Simulation summary

| crystal | symmetry | method | V/N [Å^3/atom] |
|---|---|---|---|
| TlZnMoO$_{4}$(OH) | P2$_{1}$2$_{1}$2$_{1}$ | r2SCAN | 13.9 |